First-principles data

[r2SCAN+rVV10 + harmonic transition-state theory on rescaled rev-vdW-DF2 geometries and vibrations] F migration toward the interior of θ-CuAl₂ at its Al-terminated (001) surface, from the most stable adsorbed state of F to its most stable absorbed state at depth ≤ 2.15 Å, at 1.4 atoms/nm² (remark: not checked against measurements; not fully relaxed): log₁₀ rate constant (s⁻¹) at 200 °C = -12.6, log₁₀ rate constant (s⁻¹) at 300 °C = -8.2, log₁₀ rate constant (s⁻¹) at 400 °C = -5.2
[transition-state theory on r2SCAN+rVV10] amorphous ZnSnO3, reaction Sn-O + NH3 → Sn-NH2 + H-O of one molecule with one Sn-O bond, at one 1.96 Å bond picked for a low transition state, with the attacked Sn bonded to 5 O, and the leaving O to 1 Sn and 2 Zn at angles of 110° and 112° to the bond (remark: not checked against measurements; a learned potential made the glass; other bonds change too; may be several orders of magnitude too high; the search is unsure in glasses with a metal; rough, as the saddle's unstable mode wasn't resolved; the attacked bond doesn't fully break; a higher saddle may lie on the way; no tunnelling or back reaction): log10 of the rate constant in s⁻¹ from the pre-reaction complex at 25 °C = 5.1
[RPBE + harmonic transition-state theory on rescaled rev-vdW-DF2 geometries and vibrations] B penetration into Rh(110), B areal density 1.6 nm⁻², from the energetically preferred site in the top 2.15 Å to that 2.15–4.3 Å below the surface (remark: not checked against measurements; a host atom moved far off its site): log₁₀ rate constant (s⁻¹) at 200 °C = -8.0, log₁₀ rate constant (s⁻¹) at 300 °C = -4.4, log₁₀ rate constant (s⁻¹) at 400 °C = -1.9
[BEEF-vdW + harmonic transition-state theory on rescaled rev-vdW-DF2 geometries and vibrations] inward B transport at the spin-polarized, ferromagnetic Ni(111) surface, B areal density 2.1 nm⁻², from the energetically preferred site in the top 2.15 Å to that 2.15–4.3 Å below the surface (remark: not checked against measurements): log₁₀ rate constant (s⁻¹) at 200 °C = -4.3, log₁₀ rate constant (s⁻¹) at 300 °C = -1.2, log₁₀ rate constant (s⁻¹) at 400 °C = 0.9